DFT results

formula & space group & method & room-temperature resistivity [μΩ·cm] \\
\hline
Li2IrSn & F-43m & r2SCAN meta-GGA & 9.1 \\
titanium vanadium tin nitride (Ti$_3$VSn$_2$N$_2$) & P3m1, no. 156 & DFT (PBEsol) & 21.1 \\
AgNbS2 & P63/mmc & DFT (PBEsol) & 172.3 \\
copper sulfide (CuS) & Cm, no. 8 & DFT (PBEsol) & 26.5 \\
titanium zinc nitride (Ti$_3$ZnN) & Cmcm, no. 63 & r2SCAN meta-GGA & 44.1 \\
Ca3MgN & P63/mmc & DFT (PBEsol) & 36.6 \\
LiPd2CuH & P4/mmm & r2SCAN meta-GGA & 12.1 \\
sodium calcium nitride (NaCa$_3$N) & P6$_3$/mmc, no. 194 & DFT (PBEsol) & 14.4 \\